compound, symmetry, case, method, atomic volume [Å^3/atom]
HfWTi2O8, Pm, -0.5% biaxial strain in the (001) plane, vdW-DF-C09, 11